Within MACE-MPA-0 (machine-learned potential), RuPtNi₂Ge₄ [Pm, no. 6] is found to have a bulk elastic modulus of 136 GPa. Within PBE+U, KCaVO₄ [Cmcm, no. 63] is found to have a lattice parameter a of 5.941 Å, a lattice constant b of 9.764 Å and a cell parameter along the c axis of 7.628 Å.